HSE06 ΔSCF on r2SCAN+rVV10 geometries run on low-cristobalite SiO2 (101) facet terminated by single silanols at 4.9/nm², N atom (in C2H7GaN; bonded to 2 H and Ga; accepting an H bond from O) of the adsorbed product of the step O-GaEt2* + NH3 → O-GaEt(NH2)* + C2H6 (earlier: GaEt3 binds at O-H and loses Et as C2H6), coverage 0.61 × 10¹⁴ cm⁻² (remark: not checked against measurements; the product may have lower forms) finished: core-level N 1s binding-energy shift (relative to N bonded to 3 H in gaseous NH3) = -1.13 eV
PBEsol ΔSCF on r2SCAN+rVV10 geometries run on clean (001)-oriented monoclinic HfO2 surface, N atom (bonded to H and 2 Si; donating an H bond to O) of intact adsorbed SiMe3(NHSiMe3), coverage 0.95 × 10¹⁴ cm⁻² (remark: not checked against measurements; the surface is metastable, as it has a lower form; at best metastable, as a reacted form is lower; a bond of the surface opens) finished: core-level N 1s binding-energy shift (relative to N bonded to H and 2 Si in gaseous SiMe3(NHSiMe3)) = -0.28 eV
PBEsol ΔSCF on r2SCAN geometries run on wurtzite AlN in P63mc, Ga on Al's site next to a vacancy of Al, charge -3, atom: N with 2 Al at 1.78 Å and 1 Ga at 1.85 Å, 1.9 Å from the defect (remark: such values missed their lab check) finished: core-level N 1s binding-energy shift (relative to the perfect crystal) = -2.73 eV
PBEsol ΔSCF on HSE06 geometries run on fully strained Al0.25Ga0.75N on (0001) GaN, N atom (bonded to 4 Ga at 1.95 to 2.08 Å; 3.0 Å from the defect's centre; 6.2 Å into the GaN from the interface at the N face (000-1) of GaN) at an N vacancy (charge -1; 6.2 Å into the GaN from the interface at the N face (000-1) of GaN) in a stack (remark: atoms' shifts narrowly missed their lab check; one small model of the interface; the alloy is an ordered stand-in) finished: core-level N 1s binding-energy shift (relative to the same atom without the defect) = -0.38 eV, initial-state part of the N 1s shift (relative to the same atom without the defect) = -0.20 eV, final-state (screening) part of the N 1s shift (relative to the same atom without the defect) = -0.18 eV
HSE06 ΔSCF on r2SCAN+rVV10 geometries run on clean (-111)-oriented monoclinic ZrO2 surface, N atom (bonded to 3 C, and to Zr of the surface) of intact adsorbed NMe3, coverage 0.75 × 10¹⁴ cm⁻² (remark: not checked against measurements) finished: core-level N 1s binding-energy shift (relative to N bonded to 3 C in gaseous NMe3) = 0.65 eV
PBEsol ΔSCF on HSE06 geometries run on SiO2-covered Si3N4, N atom (bonded to 4 Si at 1.84 to 2.01 Å; 4.4 Å from the defect's centre; 5.3 Å into the amorphous Si3N4 from the other interface) at an N vacancy (charge +1; 6.2 Å into the amorphous Si3N4 from the interface) in a stack (remark: atoms' shifts narrowly missed their lab check; one small model of the interface) finished: core-level N 1s binding-energy shift (relative to the same atom without the defect) = 1.59 eV, initial-state part of the N 1s shift (relative to the same atom without the defect) = 1.92 eV, final-state (screening) part of the N 1s shift (relative to the same atom without the defect) = -0.33 eV